PBEsol run on Mn4CoPtNi4 (space group P4/m) (remark: not the ground state) finished: lowest optical phonon at the zone centre (negative if imaginary) = 129.1 cm⁻¹
SevenNet-l3i5 (machine-learned potential) run on TiCoSi (space group F-43m, #216) finished: lowest optical phonon at the zone centre (negative if imaginary) = 265.4 cm⁻¹